Simulation summary

Calculations on AlGaZn2Ce (Imm2) with HSE06 hybrid DFT yield an enthalpy of formation of -0.67 eV per atom.

With SOGGA11, we obtain for TiHf2S6 (C2/m) (remark: doubtful: it includes the strain energy of another functional's geometry) an enthalpy of formation of -1.47 eV per atom.

Calculations on Cd2Zn3Te5 (I-4m2) with DFT (PBEsol) yield an enthalpy of formation of -0.38 eV per atom.

With rev-vdW-DF2, we obtain for Y2Ni2Si (Immm) (remark: doubtful: it includes the strain energy of another functional's geometry) an enthalpy of formation of -0.68 eV per atom.

With MS1, we obtain for ordered ZnSe0.4Te0.6 (R3m) an enthalpy of formation of -0.51 eV per atom.

With PET-MAD-S 1.6+D3(BJ) (machine-learned potential), we obtain for Al6AsP3Sb2 (P1) an enthalpy of formation of -0.48 eV per atom.

With r²SCAN+rVV10, we obtain for SrMgS2O8 (P-3m1) an enthalpy of formation of -2.33 eV per atom.

Calculations on Ni2YSiP (I4mm) with r2SCAN meta-GGA yield an enthalpy of formation of -1.02 eV per atom.